Calculated properties

RPBE at r2SCAN's lattice predicts that P on O's site in alpha-quartz SiO2 (P3221) (charge -1, C1 symmetry) has an average P–Si bond length over 2 bonds to the defect P of 2.100 Å.